Within PBE, a (0 1 0)-oriented WTaGe2Si2 surface in Amm2, no. 38 (9.3 Å slab) is found to have a N(E) within ~0.2 eV of EF of 0.567 states/eV per atom.